zinc-blende GaAs (F-43m, No. 216), iron in an interstitial position, charge +1, spin 3/2, about C3v symmetry, nucleus: As with 4 Ga at 2.39 to 2.46 Å, 5.01 Å from the atom with the most spin by DD-PBE0 on HSE06 geometries -> ⁷⁵As NQCC 36.9 MHz, integrated spin magnetization in the atom's Voronoi volume 0.008 electrons